Relaxed structures from a DFT study of Mo on Al's site near the interface of amorphous Al2O3 on amorphous InGa3Zn2O8

They can include metastable forms and reference structures, such as a clean host or a free molecule. Learned potentials proposed many of the starting structures, and made any amorphous part.

A periodic cell (Al51Ga30In10MoO158Zn20, charge +1, net moment 2 μB), relaxed in r2SCAN:
270
Lattice="11 0 0 0 11 0 0 0 25.3497" pbc="T T T"
Ga 8.351 3.893 0.227
O 7.858 9.377 0.221
O 0.271 9.902 0.28
In 2.503 3.902 0.437
Zn 7.555 0.329 0.711
Zn 3.595 0.678 0.685
O 5.597 7.193 0.727
Ga 9.576 9.088 0.924
Ga 5.532 5.233 0.958
Ga 3.424 7.338 1.007
O 8.937 5.454 1.149
O 5.782 3.193 1.208
O 3.674 5.466 1.166
In 10.97 6.185 1.248
O 1.502 7.722 1.199
O 8.972 2.812 1.608
O 2.982 2.29 1.676
Zn 10.918 2.863 1.698
O 3.285 10.097 1.722
O 0.357 0.982 1.763
Zn 1.434 9.705 1.894
O 8.974 10.553 2.13
O 6.263 0.352 2.179
O 0.775 4.461 2.326
O 9.853 7.792 2.324
Ga 6.028 2.095 2.616
Zn 8.287 6.408 2.746
O 6.003 5.507 2.795
O 3.919 7.818 2.782
O 7.247 7.999 3.098
Ga 10.278 0.374 3.152
Zn 8.679 3.688 3.257
Ga 5.612 7.284 3.322
Ga 3.846 9.86 3.441
Ga 2.811 2.008 3.455
In 7.28 10.013 3.462
O 0.366 9.826 3.59
O 4.636 2.542 3.861
O 7.268 2.465 3.938
Zn 4.756 4.575 3.885
O 0.939 6.716 3.881
Ga 10.698 8.068 3.954
O 2.86 0.341 4.128
Ga 1.258 4.812 4.075
O 10.006 1.86 4.266
O 8.731 5.251 4.285
Zn 2.786 7.136 4.321
O 5.412 9.774 4.392
O 1.744 2.945 4.579
O 3.1 5.21 4.676
O 8.654 10.691 4.917
O 2.945 8.91 5.041
Zn 1.588 10.335 5.104
Ga 8.312 1.537 5.196
O 5.161 7.224 5.157
Ga 5.491 2.46 5.55
O 5.905 4.27 5.607
O 10.047 8.015 5.643
Zn 10.724 2.894 5.829
O 0.523 4.699 5.83
Ga 4.62 8.857 5.958
O 6.66 1.163 6.112
In 7.819 4.999 6.177
Zn 4.818 5.85 6.394
O 8.762 2.885 6.484
In 2.446 3.869 6.524
Zn 10.749 6.33 6.574
O 4.052 2.442 6.73
In 9.13 9.594 6.678
O 0.552 10.305 6.677
O 4.545 10.452 6.984
O 7.102 9.173 7.206
O 0.962 2.429 7.407
Ga 6.322 10.822 7.371
O 9.176 5.771 7.467
O 1.324 7.052 7.487
Zn 1.581 0.584 7.685
O 3.654 5.094 7.74
O 6.323 6.003 7.65
Ga 0.851 8.753 7.748
O 4.228 8.052 7.776
O 8.851 0.277 8.065
Ga 4.457 1.933 8.441
In 8.04 2.238 8.454
O 10.12 8.899 8.482
O 6.136 1.175 8.692
Zn 2.916 6.728 8.658
Ga 3.879 9.789 8.661
In 6.19 7.829 8.752
O 3.159 0.751 8.877
Ga 5.454 4.834 8.939
O 2.041 9.548 8.857
O 7.133 4 9.124
Ga 0.375 2.706 9.168
Zn 8.761 5.145 9.217
O 9.669 3.237 9.508
O 5.497 9.706 9.625
O 0.243 0.88 9.74
O 4.52 3.296 9.669
O 1.652 3.922 9.74
Ga 9.592 10.936 9.762
Ga 9.493 7.931 9.902
O 4.869 6.303 9.959
O 7.772 7.347 9.989
Zn 1.909 0.03 10.309
O 10.052 6.248 10.329
Zn 6.321 0.244 10.54
O 8.222 1.016 10.561
O 2.144 6.961 10.581
Ga 3.087 3.333 10.807
In 0.783 5.426 10.999
O 9.786 9.488 10.99
O 2.999 9.806 11.282
O 2.473 1.726 11.496
In 9.16 2.624 11.624
Zn 7.841 6.323 11.716
Ga 4.431 6.368 11.747
O 0.061 3.581 11.924
Ga 2.2 8.306 11.876
O 5.334 1.009 12.041
O 3.499 4.675 12.035
O 8.25 4.48 12.164
O 6.075 6.874 12.429
Zn 3.706 0.133 12.489
Ga 1.104 1.444 12.74
O 10.303 1.137 12.814
Ga 9.834 9.11 12.83
O 3.494 7.482 12.961
O 8.501 7.831 12.971
O 0.637 8.377 12.984
O 0.641 5.75 13.149
Ga 6.188 1.835 13.397
O 1.998 0.007 13.494
Ga 6.738 8.229 13.543
O 8.03 2.126 13.613
O 5.96 3.654 13.636
Zn 4.1 4.135 13.756
Al 7.74 4.109 13.809
O 6.576 10.03 13.785
Mo 0.139 4.075 13.861
O 1.484 2.73 13.997
Al 0.721 7.124 14.261
O 9.714 10.038 14.421
Ga 9.417 0.946 14.555
O 9.418 4.088 14.695
O 7.468 5.623 14.791
Al 3.765 7.512 14.795
O 4.212 5.706 15.007
O 5.529 1.36 15.117
O 5.768 7.624 15.103
O 3.404 9.295 15.103
Al 2.041 10.459 15.147
O 2.105 6.803 15.235
O 10.337 7.27 15.306
Al 6.484 10.835 15.322
O 3.32 3.434 15.528
Al 5.872 5.811 15.649
Al 8.771 6.485 15.736
O 10.559 1.994 15.769
Al 1.553 2.521 15.848
O 8.08 0.38 15.915
O 0.883 4.302 15.873
Al 2.589 5.157 15.872
Al 9.966 9 15.937
O 2.318 0.948 16.045
O 0.7 9.647 16.028
O 8.292 8.215 16.093
Al 4.827 2.691 16.177
Al 9.773 3.539 16.467
O 5.843 4.132 16.481
O 5.769 9.803 16.531
Al 6.628 8.223 16.761
Al 4.107 9.344 16.757
O 8.116 2.865 17.002
O 9.014 5.186 16.963
O 4.1 7.63 17.028
O 6.727 6.38 17.195
Al 7.339 4.434 17.402
Al 8.023 1.192 17.501
O 2.651 5.309 17.616
O 2.941 10.192 17.64
O 4.384 1.938 17.668
O 1.624 2.583 17.772
Al 1.189 9.624 17.774
Al 2.761 1.015 17.932
O 10.271 9.127 18.106
O 10.393 3.462 18.212
Al 2.936 6.981 18.174
O 1.473 7.956 18.229
O 6.604 0.604 18.348
Al 1.288 4.35 18.377
O 9.459 0.822 18.466
O 6.938 8.547 18.484
O 0.988 0.228 18.581
Al 0.014 1.811 18.577
O 0.195 5.73 18.579
Al 9.538 5.076 18.982
Al 7.33 6.849 18.966
Al 10.837 7.439 18.967
O 7.589 4.791 19.114
O 9.078 6.88 19.105
Al 5.212 1.554 19.227
Al 6.456 10.054 19.428
Al 9.547 10.256 19.351
O 4.788 9.352 19.635
O 3.469 0.937 19.678
O 3.531 6.802 19.799
O 6.044 2.907 20.138
O 1.969 4.256 20.089
O 6.03 6.444 20.104
O 8.058 10.118 20.236
O 0.569 1.908 20.268
Al 1.088 0.154 20.49
Al 6.215 4.699 20.548
O 5.781 0.457 20.637
Al 4.982 7.84 20.642
O 2.188 9.739 20.59
O 9.878 4.702 20.69
O 0.281 7.488 20.683
Al 3.867 10.47 20.69
O 10.538 10.331 20.773
Al 3.026 5.503 20.855
Al 1.397 3.038 21.273
O 4.45 4.598 21.401
Al 6.652 1.808 21.498
Al 1.814 8.156 21.548
Al 0.133 5.829 21.568
O 6.345 8.623 21.563
O 3.68 8.216 21.893
Al 7.704 9.593 21.9
O 8.333 2.353 21.968
O 7.264 4.886 22.04
O 1.889 6.259 21.961
Al 8.945 4.214 22.152
O 1.1 0.408 22.282
O 2.773 2.449 22.268
O 0.506 3.996 22.414
O 3.998 10.932 22.495
Al 10.713 10.187 22.601
Al 4.211 3.396 22.682
O 9.186 9.065 22.724
O 9.852 6.034 22.782
O 7.188 0.121 22.85
O 5.702 2.463 22.853
O 0.901 8.835 23.043
Al 2.569 0.824 23.062
O 5.072 6.395 23.421
Al 8.535 1.387 23.471
Al 6.645 5.774 23.453
Al 4.28 7.914 23.497
Al 5.459 10.812 23.535
Al 9.315 7.48 23.558
O 10.028 0.489 23.879
O 9.316 3.749 23.941
O 7.643 7.122 24.044
Al 0.08 3.973 24.087
O 5.461 9.145 24.137
O 4.098 3.497 24.439
O 2.951 8.022 24.646
O 2.15 0.556 24.713
Al 5.752 2.603 24.777
O 6.686 4.585 24.83
Al 1.123 8.392 24.789
O 5.169 0.871 24.91
O 7.577 1.927 24.873
O 0.961 5.176 25.006
O 10.334 7.707 24.995
O 0.557 2.603 25.095
Al 6.644 8.203 25.076
Al 0.442 0.758 25.241

A periodic cell (Al51Ga30In10MoO158Zn20, net moment 1 μB), relaxed in r2SCAN:
270
Lattice="11 0 0 0 11 0 0 0 25.3497" pbc="T T T"
Ga 8.353 3.908 0.223
O 7.865 9.382 0.204
O 0.274 9.904 0.271
In 2.497 3.904 0.447
Zn 7.579 0.339 0.717
Zn 3.596 0.674 0.689
O 5.584 7.19 0.689
Ga 9.579 9.089 0.92
Ga 5.527 5.232 0.956
Ga 3.432 7.346 0.998
O 8.947 5.469 1.126
O 5.779 3.195 1.201
O 3.671 5.471 1.152
O 1.509 7.729 1.187
In 10.983 6.188 1.255
O 8.974 2.819 1.591
O 2.984 2.284 1.671
Zn 10.917 2.854 1.708
O 3.291 10.079 1.703
O 0.353 0.973 1.767
Zn 1.433 9.715 1.896
O 8.98 10.558 2.114
O 6.266 0.35 2.165
O 0.797 4.45 2.304
O 9.858 7.796 2.316
Ga 6.03 2.093 2.612
Zn 8.29 6.404 2.736
O 6.005 5.512 2.783
O 3.931 7.812 2.774
O 7.247 8.006 3.049
Ga 10.271 0.368 3.171
Zn 8.704 3.668 3.267
Ga 5.622 7.286 3.331
Ga 3.852 9.845 3.428
Ga 2.817 2.005 3.454
In 7.287 10.016 3.458
O 0.372 9.822 3.59
O 0.945 6.709 3.837
O 4.64 2.535 3.855
O 7.278 2.46 3.919
Zn 4.772 4.572 3.893
Ga 10.704 8.061 3.951
O 2.865 0.327 4.106
Ga 1.269 4.804 4.062
O 10.001 1.892 4.244
O 8.733 5.253 4.269
Zn 2.787 7.13 4.311
O 5.421 9.756 4.374
O 1.749 2.944 4.57
O 3.106 5.213 4.66
O 8.696 10.698 4.884
O 2.962 8.899 5.031
Zn 1.606 10.323 5.106
Ga 8.309 1.538 5.193
O 5.189 7.213 5.158
Ga 5.481 2.446 5.555
O 5.906 4.255 5.599
O 10.061 8.009 5.641
Zn 10.712 2.908 5.834
O 0.523 4.708 5.809
Ga 4.641 8.85 5.955
O 6.653 1.132 6.074
In 7.826 5 6.169
Zn 4.831 5.841 6.398
O 8.751 2.888 6.478
In 2.441 3.877 6.529
Zn 10.761 6.33 6.59
O 4.035 2.427 6.723
In 9.141 9.594 6.672
O 0.585 10.301 6.689
O 4.559 10.446 6.977
O 7.107 9.159 7.179
O 0.952 2.442 7.396
Ga 6.342 10.816 7.375
O 9.187 5.764 7.466
O 1.332 7.047 7.508
O 6.344 5.983 7.642
Zn 1.605 0.614 7.651
O 3.665 5.088 7.739
O 4.252 8.042 7.759
Ga 0.866 8.754 7.771
O 8.831 0.275 8.052
Ga 4.453 1.926 8.437
In 8.045 2.251 8.464
O 10.128 8.916 8.494
O 6.137 1.18 8.679
Zn 2.942 6.729 8.654
In 6.214 7.816 8.743
Ga 3.895 9.777 8.653
O 3.155 0.732 8.867
Ga 5.475 4.824 8.949
O 2.072 9.486 8.903
Ga 0.38 2.701 9.168
O 7.151 4.007 9.176
Zn 8.78 5.16 9.226
O 9.678 3.245 9.514
O 5.516 9.7 9.613
O 0.241 0.873 9.741
O 4.528 3.284 9.671
O 1.667 3.91 9.736
Ga 9.588 10.928 9.75
O 4.893 6.303 9.945
Ga 9.511 7.927 9.912
O 7.796 7.309 9.984
Zn 1.902 0.005 10.294
O 10.112 6.256 10.31
Zn 6.327 0.246 10.535
O 8.223 1.018 10.558
O 2.26 6.941 10.644
Ga 3.095 3.32 10.809
In 0.829 5.428 10.996
O 9.775 9.484 11.002
O 3.008 9.82 11.307
O 2.476 1.717 11.505
In 9.156 2.635 11.614
Zn 7.785 6.316 11.717
Ga 4.355 6.399 11.711
O 0.072 3.582 11.928
Ga 2.2 8.333 11.908
O 5.338 1.02 12.04
O 3.487 4.674 12.035
O 8.253 4.492 12.185
O 6.023 6.892 12.416
Zn 3.697 0.166 12.49
Ga 1.092 1.442 12.732
O 10.289 1.153 12.83
Ga 9.81 9.098 12.834
O 3.475 7.495 13.004
O 8.47 7.823 12.986
O 0.625 8.38 12.998
O 0.656 5.75 13.153
Ga 6.183 1.84 13.401
O 1.984 0.01 13.506
Ga 6.701 8.232 13.531
O 8.022 2.134 13.639
O 5.957 3.659 13.659
Al 7.741 4.103 13.823
Zn 4.102 4.155 13.75
O 6.558 10.03 13.795
Mo 0.135 4.077 13.853
O 1.466 2.72 14.008
Al 0.723 7.12 14.264
O 9.7 10.037 14.424
Ga 9.409 0.95 14.561
O 9.422 4.091 14.706
O 7.462 5.616 14.807
Al 3.754 7.513 14.821
O 4.202 5.706 15.028
O 5.52 1.362 15.125
O 5.764 7.622 15.116
O 3.391 9.298 15.128
Al 2.03 10.46 15.153
O 2.092 6.801 15.263
O 10.333 7.269 15.303
Al 6.472 10.838 15.329
O 3.308 3.433 15.532
Al 5.864 5.809 15.657
Al 8.77 6.484 15.733
O 10.552 1.984 15.799
O 8.07 0.378 15.924
Al 1.538 2.515 15.851
O 0.869 4.295 15.89
Al 2.578 5.148 15.878
Al 9.959 8.999 15.924
O 0.688 9.65 16.04
O 2.31 0.945 16.058
O 8.294 8.21 16.11
Al 4.816 2.693 16.178
Al 9.78 3.545 16.471
O 5.834 4.132 16.497
O 5.762 9.803 16.541
Al 6.625 8.223 16.763
Al 4.1 9.348 16.774
O 8.117 2.869 17.007
O 9.012 5.192 16.972
O 4.092 7.632 17.037
O 6.718 6.379 17.207
Al 7.337 4.436 17.404
Al 8.017 1.195 17.503
O 2.645 5.304 17.624
O 4.376 1.938 17.672
O 2.932 10.194 17.658
O 1.619 2.581 17.781
Al 1.18 9.625 17.784
Al 2.753 1.017 17.937
O 10.271 9.127 18.13
O 10.39 3.469 18.222
Al 2.926 6.978 18.175
O 1.467 7.957 18.236
O 6.6 0.605 18.352
Al 1.276 4.351 18.377
O 9.452 0.828 18.474
O 6.932 8.548 18.489
O 0.977 0.23 18.589
Al 0.008 1.814 18.577
O 0.189 5.737 18.583
Al 9.533 5.079 18.985
Al 7.324 6.85 18.969
Al 10.829 7.445 18.974
O 7.585 4.79 19.118
O 9.071 6.881 19.117
Al 5.207 1.552 19.228
Al 6.45 10.051 19.436
Al 9.546 10.264 19.357
O 4.777 9.354 19.628
O 3.461 0.94 19.684
O 3.527 6.802 19.799
O 6.043 2.903 20.137
O 1.96 4.259 20.091
O 6.024 6.442 20.106
O 8.056 10.127 20.237
O 0.561 1.912 20.271
Al 1.082 0.16 20.493
Al 6.212 4.696 20.546
O 5.772 0.455 20.637
Al 4.977 7.84 20.637
O 2.178 9.742 20.589
O 9.877 4.702 20.692
O 0.276 7.489 20.69
Al 3.858 10.467 20.691
O 10.531 10.341 20.782
Al 3.022 5.503 20.854
Al 1.393 3.04 21.274
O 4.445 4.591 21.39
Al 6.65 1.803 21.498
Al 1.81 8.16 21.549
O 6.345 8.635 21.541
Al 0.132 5.828 21.573
O 3.677 8.23 21.887
Al 7.704 9.598 21.9
O 8.331 2.354 21.96
O 7.262 4.885 22.036
O 1.89 6.263 21.961
Al 8.941 4.214 22.15
O 1.1 0.414 22.284
O 2.769 2.452 22.267
O 0.507 4 22.415
O 3.993 10.934 22.492
Al 10.71 10.193 22.607
Al 4.208 3.398 22.681
O 9.183 9.066 22.722
O 7.184 0.129 22.841
O 5.699 2.465 22.849
O 9.847 6.034 22.782
O 0.9 8.841 23.04
Al 2.568 0.829 23.065
Al 6.642 5.777 23.447
O 5.07 6.399 23.375
Al 8.536 1.4 23.471
Al 4.282 7.917 23.488
Al 5.457 10.818 23.531
Al 9.314 7.481 23.559
O 10.024 0.493 23.876
O 9.314 3.739 23.932
O 7.639 7.127 24.033
Al 0.078 3.971 24.089
O 5.466 9.149 24.121
O 4.095 3.503 24.435
O 2.953 8.023 24.633
O 2.149 0.557 24.713
Al 5.748 2.604 24.776
O 6.684 4.591 24.822
Al 1.125 8.395 24.787
O 5.156 0.876 24.9
O 7.569 1.928 24.867
O 0.959 5.179 24.998
O 10.338 7.709 24.988
O 0.554 2.6 25.093
Al 6.647 8.211 25.071
Al 0.443 0.758 25.248

A periodic cell (Al51Ga30In10MoO158Zn20, charge +1, net moment 2 μB), relaxed in r2SCAN:
270
Lattice="11 0 0 0 11 0 0 0 25.3497" pbc="T T T"
Ga 8.349 3.902 0.239
O 7.854 9.397 0.227
O 0.271 9.925 0.284
In 2.491 3.925 0.463
Zn 7.565 0.345 0.718
Zn 3.584 0.689 0.691
O 5.58 7.224 0.721
Ga 9.578 9.106 0.93
Ga 5.526 5.249 0.967
Ga 3.44 7.371 1.003
O 5.78 3.201 1.216
O 3.675 5.492 1.166
O 8.962 5.455 1.156
In 10.992 6.202 1.249
O 1.517 7.748 1.191
O 8.968 2.81 1.612
O 2.992 2.3 1.676
Zn 10.912 2.87 1.711
O 3.308 10.084 1.699
O 0.363 0.993 1.779
Zn 1.448 9.734 1.891
O 8.989 10.567 2.132
O 6.28 0.356 2.19
O 0.814 4.457 2.297
O 9.866 7.802 2.313
Ga 6.053 2.102 2.619
O 6.028 5.524 2.787
Zn 8.311 6.413 2.757
O 3.937 7.825 2.79
O 7.269 8.009 3.072
Ga 10.291 0.375 3.175
Zn 8.698 3.688 3.263
Ga 5.636 7.3 3.322
Ga 3.877 9.847 3.42
Ga 2.847 2.018 3.455
In 7.312 10.018 3.472
O 0.396 9.835 3.59
O 0.977 6.716 3.812
O 7.295 2.464 3.946
O 4.667 2.558 3.861
Zn 4.806 4.589 3.903
Ga 10.735 8.068 3.927
Ga 1.287 4.817 4.048
O 2.909 0.34 4.1
O 10.032 1.887 4.271
O 8.757 5.248 4.292
Zn 2.802 7.134 4.335
O 5.441 9.748 4.378
O 1.774 2.952 4.569
O 3.132 5.212 4.67
O 8.722 10.697 4.904
O 2.971 8.909 5.037
Zn 1.64 10.36 5.092
Ga 8.349 1.536 5.203
O 5.203 7.208 5.157
Ga 5.536 2.458 5.543
O 5.96 4.267 5.608
O 10.034 7.979 5.58
Zn 10.756 2.933 5.827
O 0.546 4.728 5.787
Ga 4.642 8.838 5.947
O 6.687 1.127 6.07
In 7.886 4.978 6.194
Zn 4.892 5.849 6.418
O 8.792 2.854 6.523
In 2.501 3.913 6.488
Zn 10.784 6.362 6.568
O 4.09 2.452 6.711
In 9.217 9.596 6.676
O 0.621 10.283 6.667
O 4.574 10.431 6.966
O 7.173 9.179 7.203
O 1.478 7.016 7.35
Ga 6.348 10.803 7.335
O 1.029 2.527 7.396
O 9.288 5.651 7.511
Zn 1.53 0.619 7.712
O 6.412 5.952 7.664
Ga 0.987 8.707 7.688
O 3.726 5.086 7.759
O 4.3 8.025 7.757
O 9.008 0.238 8.105
O 10.222 8.591 8.261
Ga 4.476 1.918 8.417
In 8.102 2.188 8.501
Ga 3.914 9.775 8.646
O 6.166 1.159 8.651
Zn 2.969 6.721 8.662
In 6.256 7.819 8.729
O 3.19 0.724 8.855
O 2.103 9.469 8.889
Ga 5.504 4.813 8.961
Ga 0.434 2.766 9.148
O 7.166 3.946 9.229
Zn 8.725 5.133 9.252
O 0.404 0.892 9.507
O 9.73 3.196 9.629
O 5.528 9.671 9.611
O 4.535 3.278 9.651
Ga 9.559 7.847 9.754
Ga 9.736 10.986 9.849
O 1.666 3.963 9.864
O 7.842 7.253 9.92
O 4.96 6.322 9.963
Zn 1.963 0.039 10.31
Zn 6.323 0.211 10.499
O 8.212 0.984 10.498
O 10 6.187 10.486
O 2.116 6.995 10.551
O 9.868 9.373 10.767
Ga 3.164 3.354 10.859
In 0.82 5.464 11.064
O 3.058 9.866 11.303
O 2.561 1.778 11.606
In 9.268 2.375 11.665
Ga 4.692 6.394 11.774
Zn 8.245 6.509 11.804
Ga 2.308 8.324 11.85
O 10.521 0.46 12.028
O 5.433 1.006 12.03
O 3.705 4.715 12.02
O 0.279 3.229 12.104
Zn 3.756 0.228 12.504
O 8.913 4.39 12.532
O 6.365 6.823 12.473
Ga 1.03 1.347 12.687
Ga 10.045 9.501 12.67
O 3.694 7.544 12.875
O 8.685 8.112 12.938
O 0.731 8.435 12.964
O 0.429 5.714 13.124
Ga 6.434 1.661 13.38
O 2.096 0.083 13.539
O 8.299 1.69 13.502
O 6.301 3.544 13.502
Ga 6.915 8.303 13.571
Zn 4.452 4.11 13.655
Mo 10.778 4.006 13.807
Al 7.864 4.211 13.931
O 6.635 10.093 13.852
Al 0.682 7.11 14.176
O 0.158 1.945 14.274
O 9.81 10.151 14.451
Al 3.794 7.514 14.73
Ga 9.476 0.958 14.849
O 7.602 5.729 14.813
O 4.339 5.743 14.896
O 9.235 3.659 14.99
O 2.144 6.703 15.023
O 5.653 1.396 15.109
O 5.885 7.686 15.109
O 3.418 9.275 15.099
O 3.501 3.405 15.209
Al 2.08 10.465 15.165
O 10.37 7.25 15.345
O 1.037 4.094 15.38
Al 6.511 10.851 15.408
Al 2.671 5.029 15.637
Al 5.942 5.903 15.633
Al 1.109 2.324 15.913
Al 8.8 6.542 15.908
Al 10.026 9.015 15.87
O 2.235 1.002 16.037
O 0.729 9.644 16.044
O 8.082 0.388 16.084
Al 4.859 2.708 16.111
O 8.358 8.285 16.17
O 5.873 4.194 16.408
O 10.422 1.855 16.531
O 5.756 9.805 16.569
Al 9.512 3.417 16.766
Al 6.673 8.277 16.809
Al 4.099 9.31 16.771
O 8.956 5.15 17.045
O 4.081 7.581 16.965
O 6.764 6.421 17.216
O 7.913 2.841 17.331
O 2.559 5.252 17.414
Al 7.224 4.485 17.522
O 4.375 2.004 17.626
O 2.931 10.241 17.574
Al 7.94 1.135 17.703
O 1.572 2.651 17.744
Al 1.195 9.642 17.798
Al 2.733 1.079 17.896
Al 2.893 6.899 18.069
O 1.496 7.959 18.201
O 10.317 9.147 18.196
O 6.496 0.525 18.433
O 10.339 3.53 18.371
Al 1.289 4.354 18.408
Al 10.924 1.796 18.521
O 6.916 8.554 18.548
O 0.976 0.257 18.57
O 0.21 5.762 18.578
O 9.365 0.816 18.671
Al 9.546 5.122 19.041
Al 7.324 6.875 19.049
Al 10.86 7.476 18.976
O 9.083 6.913 19.105
Al 5.171 1.563 19.223
O 7.538 4.882 19.204
Al 9.531 10.228 19.43
O 3.442 0.98 19.639
O 4.688 9.371 19.595
Al 6.4 10.002 19.583
O 3.504 6.742 19.705
O 6.019 2.922 20.139
O 1.981 4.259 20.085
O 0.55 1.929 20.236
O 5.991 6.482 20.162
O 8.044 10.14 20.302
Al 1.049 0.192 20.491
Al 6.175 4.726 20.599
Al 4.897 7.859 20.583
O 2.161 9.78 20.598
O 5.697 0.476 20.697
O 9.852 4.766 20.743
O 0.267 7.508 20.699
Al 3.834 10.524 20.679
O 10.536 10.326 20.826
Al 3.009 5.521 20.854
Al 1.38 3.036 21.264
O 4.43 4.619 21.421
O 6.283 8.758 21.433
Al 6.618 1.825 21.508
Al 0.121 5.852 21.613
Al 1.78 8.191 21.555
O 3.644 8.183 21.863
Al 7.682 9.618 21.949
O 8.303 2.372 21.973
O 1.876 6.276 21.96
O 7.247 4.902 22.071
Al 8.918 4.214 22.172
O 1.069 0.461 22.291
O 2.764 2.463 22.266
O 0.506 4.006 22.413
O 3.948 10.925 22.508
Al 10.7 10.219 22.633
Al 4.188 3.416 22.702
O 9.864 6.052 22.845
O 9.163 9.08 22.758
O 7.168 0.146 22.873
O 5.682 2.486 22.867
Al 2.542 0.847 23.072
O 0.892 8.867 23.055
O 5.066 6.414 23.415
Al 8.52 1.419 23.483
Al 6.635 5.791 23.481
Al 4.264 7.925 23.474
Al 5.428 10.835 23.525
Al 9.31 7.5 23.591
O 10.006 0.511 23.9
O 9.308 3.741 23.944
O 7.627 7.155 24.042
Al 0.076 3.989 24.087
O 5.47 9.152 24.085
O 4.085 3.514 24.457
O 2.953 8.051 24.635
O 2.136 0.576 24.723
Al 5.733 2.609 24.793
Al 1.127 8.419 24.797
O 5.151 0.878 24.911
O 7.558 1.95 24.885
O 6.687 4.616 24.855
O 0.964 5.196 24.996
O 10.336 7.732 25.011
O 0.545 2.622 25.105
Al 6.631 8.234 25.079
Al 0.432 0.78 25.258
